| compound | space group | case | method | remark | result |
|---|---|---|---|---|---|
| Nb2TaCN2 | P3m1 | W_Nb center (next to 6 N), site fraction 1/8 | PET-MAD-S 1.6 (machine-learned potential) | - | substitution energy 1.76 eV |
| Cu2AgPd | P4/mmm | V_Pd^{0} center, 32 atoms/cell | DFT-PBE | - | electronic density of states near the Fermi level (within about 0.4 eV) 0.300 states/eV per atom |
| SrBaF4 | R-3m | - | HSE06@PBE | - | calculated band gap E_g 8.55 eV |
| Ti2AuCu | P4mm | (110) surface, 4.5 Å film | DFT (r2SCAN) | doubtful: it includes the strain energy of another functional's geometry | surface energy σ 1.76 J m-2 |
| PtPdCl4 | Pc | free-standing 2D crystal, 2L | HSE06@PBE | - | calculated direct band gap 2.499 eV |
| Te4S5 | P1 | - | DFT-PBEsol | - | bulk elastic modulus 21 GPa |
| Y2MgGe2 | P4/mbm | Si_Ge center, Si doping level: 12.5% | DFT (r2SCAN) | - | electronic density of states near the Fermi level (within about 0.4 eV) 0.273 states/eV per atom |
| SnSiO4 | I41md | - | DFT-PBEsol | - | second-order elastic constant C33 572.1 GPa; second-order elastic constant C44 73.05 GPa; largest normal-mode wavenumber at the simulation cell's Brillouin-zone center 853.6 cm⁻¹ |